- zinc blende Zn0.67Mg0.33O doped with 16.7% Be on the cation sites, zero external stress, random alloy modelled by one Zn24Mg16Be8O48 SQS: r2SCAN+rVV10 (remark: not checked against measurements) energy relative to the wurtzite phase 26.5 meV per formula unit
- amorphous WO3, OH coverage 4.1 nm⁻² (native WOx model), reaction [C2H3O2]* + Hf(NMe2)4 → NMe2* + [C2H3O2]Hf(NMe2)3 (Hf(NMe2)4 = tetrakis(dimethylamido)hafnium) at a full inhibitor layer of acetic acid (bound by AcOH + OH* → C2H3O2* + H2O; 3.4 per nm²), less one molecule per cell,, cell footprint 1.46 nm², gas pressure set to 10 Pa: transition-state theory on rev-vdW-DF2//r2SCAN+rVV10 (remark: not checked against measurements; from a constrained structure, not a true saddle; may be too low, as electrons probably enter the slab's coarsely sampled conduction band; one patch of a glass that a learned potential made; with estimated vibrations) log10 of the rate constant of the reaction from the adsorbed state in s⁻¹ (250 °C) -3.6
- a-Al2O3 with a surface OH coverage of 7.2 per nm², reaction C4H12NOSi* + H2 → C4H13NOSi + H* at a full inhibitor layer of bis(dimethylamino)dimethylsilane (bound by SiMe2(NMe2)2 + H* → SiC4H12N* + C2H7N; 1.8 per nm²), cell footprint 1.11 nm², gas pressure set to 10 Pa: transition-state theory on HSE06-D3(BJ)//r2SCAN+rVV10 (remark: r2SCAN+rVV10 missed its lab check on layers' densities and losses; an unconfirmed saddle; one patch of a glass that a learned potential made; the slab has a lower form; with estimated vibrations) log10 of the net rate per site in s⁻¹, ignoring competing reactions (150 °C) -19.4, log10 of the net rate per site in s⁻¹, ignoring competing reactions (250 °C) -14.8, log10 of the net rate per site in s⁻¹, ignoring competing reactions (350 °C) -11.8, log10 of the net rate per site in s⁻¹, ignoring competing reactions (450 °C) -9.7
- fluorine-passivated β-Ga2O3(010) with 11.6 fluorine atoms per nm², reaction Ga* + 3 F* + 2 CH3SH(g) → Ga vacancy + GaF(SCH3)2(g) + 2 HF(g) at a top Ga atom (originally bonded to 3 F and 2 O), cell area 1.37 nm²: r2SCAN+rVV10 (remark: this method missed its lab check on which materials etch; the surface is metastable, as it has a lower form) overall reaction energy per atom removed 4.54 eV